nitrogen substituting for oxygen in amorphous InGaZnO4, at an O site originally bonded to Ga at 1.93 Å, Zn at 1.95 Å, Ga at 1.97 Å by DD-PBE0 (remark: a learned potential made the glass; not checked against measurements, and a related check on crystals missed; a single hole may be bound too weakly; one site in one model) => (0/-) defect level below the bottom of the conduction band 0.70 eV, (0/-) defect level above the top of the valence band 2.90 eV